First-principles data

| crystal | space group | functional | remark | energy of mixing from PbGeCl6 and PbSiCl6 in the P312 structure [meV/atom] |
|---|---|---|---|---|
| Pb3SiGe2Cl18 | R32 | r2SCAN+D3(BJ) | doubtful: it includes the strain energy of another functional's geometry | -0.024 |